First-principles data

With DD-r2SCAN, we obtain for the Ge_Ga-V_Ga complex in beta-Ga2O3 (charge-state-specific ground-state geometry) (remark: the supercell may bias an open shell's anisotropy; not checked against measurements) a lowest principal value of the elastic dipole (positive if it expands the crystal) (charge 0) of -19.5 eV, a middle principal value of the elastic dipole (positive if it expands the crystal) (charge 0) of -6.7 eV and a highest principal value of the elastic dipole (positive if it expands the crystal) (charge 0) of 1.9 eV.
Calculations on the Cu_Ti defect in anatase TiO2 (I4_1/amd) (charge +1, spin 2, about Cs symmetry, nucleus: O with 2 Ti at 1.89 to 1.96 Å and 1 Cu at 1.95 Å, 1.95 Å from the atom with the most spin, mean of 2 alike) with HSE06 (remark: a lower, rearranged state exists) yield an isotropic ¹⁷O hyperfine coupling a of -19.5 MHz, an axial ¹⁷O hyperfine coupling b (A∥ = a + 2b) of -5.73 MHz, a quadrupole coupling eQVzz/h of ¹⁷O of -3.96 MHz, a field-gradient asymmetry η of 0.21, a net spin on the atom (in its Voronoi cell) of 0.153 electrons and a net s spin on the atom (in its PAW sphere) of 0.010 electrons.
Calculations on an O atom (bonded to 2 Ga and 1 Zn at 1.81 to 1.98 Å) in amorphous Ga-Zn oxide (Ga:Zn = 5:1) (defect-free, quenched sample 1) with HSE06 on r2SCAN geometries (remark: such values missed their lab check; a learned potential made the glass) yield a quadrupole coupling C_Q of ¹⁷O of 4.85 MHz.
With transition-state theory on optB88-vdW//r2SCAN+rVV10 (no better than guessing on published processes), we obtain for the initial uptake of tetrakis(dimethylamido)hafnium with no inhibitor on bare W(110) versus amorphous Si2N2O with 1.7 NH2, 3.4 OH and 3.4 NH per nm² (P_prec = 10 Pa) (remark: r2SCAN+rVV10 missed its lab check on sticking probabilities; first steps on ideal surfaces, not a film's selectivity; one patch of a glass that a learned potential made; the slab has a lower form; this approach missed its lab check on selectivity; uptake on W(110) may be too high) a log10 of the uptake rate on W(110) over that on Si2N2O (150 °C) of 0.0, a log10 of the uptake rate on W(110) over that on Si2N2O (250 °C) of 0.9 and a log10 of the uptake rate on W(110) over that on Si2N2O (350 °C) of 2.8.